With PBE+D3(BJ), we obtain for a sheet of BiSbSeTe2 (space group No. 160) (1L) (remark: doubtful: differences from other cells or methods may come from unequal k-meshes, smearings or other settings) a hole conductivity effective mass (directional harmonic mean) of 0.284 m_0.
With DFT (LDA), we obtain for Bi4S3Se3 (space group Pm) a hole conductivity effective mass (directional harmonic mean) of 1.320 m_0.
With rev-vdW-DF2, we obtain for MoSe3TeW (space group No. 12) a hole conductivity effective mass (directional harmonic mean) of 1.232 m_0.
With r²SCAN+rVV10, we obtain for GaInSSe (space group No. 160) a hole conductivity effective mass (directional harmonic mean) of 0.304 m_0.
Calculations on AlGaInO6Sc (space group No. 8) with revPBE (remark: doubtful) yield a hole conductivity effective mass (directional harmonic mean) of 2.551 m_0.
With r²SCAN+D3(BJ), we obtain for a sheet of 1T-stannic selenide (2-layer) a hole conductivity effective mass (directional harmonic mean) of 0.343 m_0.
With DFT (LDA), we obtain for Bi2I2SSe (space group No. 26) a hole conductivity effective mass (directional harmonic mean) of 0.480 m_0, an arithmetic mean of the Voigt and Reuss shear moduli of 11.58 GPa, a modulus of elasticity (Hill average) of 30.23 GPa, an ω_max(Γ) of the simulation cell of 266.6 cm^-1, an isotropic Poisson ratio (VRH) of 0.305 and a longitudinal wave velocity of the polycrystalline aggregate of 2.396 km s⁻¹.
Calculations on BiSbSe2Te (space group No. 12) with PBE+D3(BJ) (remark: doubtful: the gap is so narrow that the bands may be inverted) yield a hole conductivity effective mass (directional harmonic mean) of 0.112 m_0.
Calculations on AlIn2N6Sc3 (space group No. 12) with DFT-PBE yield a hole conductivity effective mass (directional harmonic mean) of 0.314 m_0.
Calculations on Bi2Sb4Se6Te3 (space group No. 12) with PBE+D3(BJ) (remark: doubtful: the gap is so narrow that the bands may be inverted) yield a hole conductivity effective mass (directional harmonic mean) of 0.113 m_0.
With DFT-PBE, we obtain for Al3GaIn2N6 (space group No. 8) a hole conductivity effective mass (directional harmonic mean) of 0.581 m_0 and a ΔE_mix vs. Cm InAl2N3 and Cm InGa2N3 of 1.097 meV atom⁻¹.
Calculations on GeHfN8Si4 (space group No. 82) with GFN1-xTB (tight binding) (remark: doubtful) yield a hole conductivity effective mass (directional harmonic mean) of 6.497 m_0.